Computed values

DFT (r2SCAN) predicts that a (110) slab of V6Cd3HgAg2Sr4O24 (C2/c) has a γ_surf of 0.86 J/m².

r²SCAN+rVV10 gives a (310) slab of Sn3S4 (Pm-3m) a γ_surf of 0.26 J/m².

DFT (r2SCAN) gives a (011) slab of NbTa4Ti3Gd4Ca3NaO28 (P1) a γ_surf of 1.35 J/m².

DFT (r2SCAN) predicts that the (211) surface of NbW3 (Fm-3m) has a γ_surf of 3.53 J/m².